First-principles data

AlAsGaInSb2 [Pm], neutral antisite Sb on the Ga sublattice (Sb_Ga) (site 1 of 2), 24-atom supercell, referenced to the pure elements / DFT-PBE (remark: doubtful: it includes the strain energy of another functional's geometry) / formation energy: 1.66 eV
GeSi3 [R-3] / PET-OMAD-S (machine-learned potential) / volume: 18.3 Å³ per atom